Computed values

- Ba2Au3Al4As (P-4m2, #115): GGA-PBEsol K0 74 GPa
- TiAu (Pm-3m, #221), keeping the WAu lattice: DFT-LDA (remark: doubtful; without LO-TO splitting) highest phonon wavenumber at q = 0 (without LO–TO splitting) 154 1/cm
- Sr2MoO5 (C2, #5): HSE06 hybrid DFT calculated bandgap energy 4.5 eV
- SrCuAs (I41md, #109): GGA-PBEsol (remark: without LO-TO splitting) highest phonon wavenumber at q = 0 (without LO–TO splitting) 223 1/cm
- Lu2WMo (P4mm, #99), -1% biaxial strain parallel to (100): PET-MAD-S 1.6 (machine-learned potential) atomic volume 21 Å³/atom
- PuIn2 (Fd-3m, #227): GGA-PBEsol highest spin magnetic moment among all atomic sites 5.429 μB, Hill-averaged Poisson ratio 0.297, longitudinal wave velocity of the polycrystalline aggregate 3.119 km/s, aggregate shear-wave velocity VS 1.674 km/s, θD^el 191.6 K
- Ta6CrMo5 (Immm): r2SCAN meta-GGA θD^el 303.8 K
- TaMnSe5 (P21/m, #11), +1.5% [010] uniaxial strain: r²SCAN+rVV10 (remark: not the ground state) density of electronic states g(E) within roughly 0.4 eV on either side of the Fermi level 0.278 states/eV per atom, spin polarization near the Fermi level 67.44 %, highest spin magnetic moment among all atomic sites 3.817 μB
- TiMn2Ga5 (I4/mmm, #139): r2SCAN meta-GGA atomic volume 15 Å³/atom
- ZrSe (P63/mmc, #194): HSE03 calculated bandgap energy 0.0 eV
- Ni2PtAl3 (P3m1, #156), -1% biaxial strain parallel to (10-10): r2SCAN meta-GGA atomic volume 13 Å³/atom
- Sc3SnO (Pm-3m): MGGAC density of electronic states g(E) within roughly 0.2 eV on either side of the Fermi level 0.957 states/eV per atom
- C10H2CuF12O4 (P-1): DFT-LDA highest spin magnetic moment among all atomic sites 0.532 μB
- MnFePtPd (Imm2, #44), keeping the MnFePtNi lattice: HSE06 hybrid DFT density of electronic states g(E) within roughly 0.4 eV on either side of the Fermi level 0.394 states/eV per atom, highest spin magnetic moment among all atomic sites 4.322 μB
- Sr2Au3ZnGa4 (P-4m2, #115): GGA-PBEsol unit cell dimension a 4.419 Å, c 10.56 Å, density 8.941 g/cm^3, mean distance to the closest neighbouring atom 2.733 Å
- CuGeBiSe (R3m, #160): OFR2 calculated bandgap energy 0.0 eV
- V2SSe3 (Pmm2): vdW-DF-C09 (remark: doubtful: it includes the strain energy of another functional's geometry) formation energy from the elements -0.8 eV/atom
- MnCuZn6 (Fm-3m, #225): GGA-PBEsol (remark: not the ground state) atomic volume 13 Å³/atom
- URuB4 (Cmmm, #65), +3% [001] uniaxial strain: DFT-LDA density of electronic states g(E) within roughly 0.4 eV on either side of the Fermi level 1.013 states/eV per atom
- CI3F (Pnma, #62), pressure: 4.5 GPa: HSE06+D3(BJ) (remark: doubtful) directional harmonic mean hole mass ⟨1/mh*⟩⁻¹ 0.780 m_0
- Os4Si3Ge3 (C222, #21): PET-OMat-S+D3(BJ) (machine-learned potential) formation energy from the elements -0.3 eV/atom
- MnSn2 (I4/mcm, #140): SCAN net magnetization 0.8 μB per atom
- antifluorite K2ReCl6 (Fm-3m, #225): PBEsol+SOC (remark: not the ground state) highest spin magnetic moment among all atomic sites 2.192 μB, max. abs. orbital moment on a single atom 0.071 μB [lab value: ordered moment = 2.7 μB (for Re, neutron diffraction)]
- CaCoNiSi2 (Imma, #74): TASK density of electronic states g(E) within roughly 0.4 eV on either side of the Fermi level 0.545 states/eV per atom